Simulation summary

r²SCAN predicts that FeRh4ZnGa2 (P4/mmm, No. 123) (remark: metallic, and in good metals electrons carry most of the heat) has a K/G of 2.15, a v_l of 5.76 km s⁻¹, a shear wave velocity of 3.09 km s⁻¹, a Debye-averaged speed of sound of 3.45 km s⁻¹, a Debye temperature of 432 K and a κ_min of 1.2 W/m-K.
r²SCAN gives La12In3Sn (P4/mmm, No. 123) a μ_0M of 0.076 T and a spin polarization at E_F of 5 %.
r²SCAN predicts that RaAl2O4 (P6322, No. 182) has a calculated band-gap energy of 4.31 eV.
r²SCAN gives La8Zn2Si (C2/m) a σ_abs/V for a small spherical nanoparticle in water at λ = 400–700 nm of 16 μm²/μm³ and a σ_abs/V for a small spherical nanoparticle in water at λ = 700–1350 nm of 3.7 μm²/μm³.
r²SCAN shifted to the HSE06 gap predicts that BaGaTaO5 (C2/c, No. 15) has a n (E ∥ a, λ = 589 nm) of 1.97, a RI at 589 nm (along b) of 1.98 and a refractive index n for 589 nm light polarised normal to (001) of 1.99.
r²SCAN gives Hf3Ti2In (Cmmm) a (ρλ)_max (worst transport axis) of 39.7 ×10⁻¹⁶ Ω m².
r²SCAN gives SrIrPdGe2 (P4/nmm, No. 129) an elastic constant C11 of 166 GPa, an elastic constant C12 of 76.2 GPa, an elastic constant C13 of 104 GPa, an elastic constant C33 of 156 GPa, an elastic constant C44 of 40.0 GPa and an elastic constant C66 of 11.5 GPa.
r²SCAN+rVV10 predicts that RbRaNbS4 (P21/m, No. 11) has an effective mass of electrons of 1.50 mₑ.
r²SCAN predicts that CaHf4Rh5 (P4/mmm, No. 123) has an ω_p of 4.42 eV, an rms band velocity at the Fermi level of 4.79 ×10⁵ m/s, a ρ_0λ product of 12.7 ×10⁻¹⁶ Ω m², a smallest principal plasma frequency of 3.74 eV, a maximum plasma energy ħω_p of 4.73 eV and a figure of merit ρλ along the optimal transport axis of 11.0 ×10⁻¹⁶ Ω m².
r²SCAN gives LaNi4Sn2 (I4/mcm, No. 140) an elastic constant C11 of 188 GPa, an elastic constant C12 of 90.9 GPa, an elastic constant C13 of 98.3 GPa, an elastic constant C33 of 193 GPa, an elastic constant C44 of 53.7 GPa and an elastic constant C66 of 12.7 GPa.
r²SCAN gives Fe2NiB (Pnma) an atomic volume of 9.8 Å³/atom.
r²SCAN predicts that KPu(PO4)2 (C2/m) has an effective mass of electrons along the crystallographic b axis of 29 mₑ.
r²SCAN+rVV10 shifted to the HSE06 gap gives arsenious sulfide (As2S3) (Pnma, No. 62) a n (E ∥ a, λ = 589 nm) of 3.28, a RI at 589 nm (along b) of 4.42 and a refractive index at 589 nm for light polarized along c of 4.35. Measurements on As2S3 (amorphous) find a refractive index of 2.415 and a refractive index of 2.4 (fiber glass).
r²SCAN predicts that Zr2CrNiIr2Al2 (P-4m2, No. 115) has a modulus of the chromium nuclear quadrupole coupling e²Qq/h of 1.89 MHz, a maximum chromium nuclear quadrupole resonance (NQR) frequency of 0.943 MHz, an EFG V_zz (Ni) of -6.34 ×10²¹ V/m², an EFG asymmetry parameter η at the Ni site of 0.00, a modulus of the nickel nuclear quadrupole coupling e²Qq/h of 24.8 MHz and a maximum nickel nuclear quadrupole resonance (NQR) frequency of 12.4 MHz.
r²SCAN+rVV10 predicts that Cs4CuAgAs2 (C2/m) has an energy offset between the first and second valence bands of 0.45 eV.
r²SCAN predicts that ThCF (C2/m, No. 12) (remark: metallic, and in good metals electrons carry most of the heat) has a K/G of 2.07, a v_l of 4.50 km s⁻¹, a shear wave velocity of 2.44 km s⁻¹, a Debye-averaged speed of sound of 2.72 km s⁻¹, a Debye temperature of 324 K and a κ_min of 0.83 W/m-K.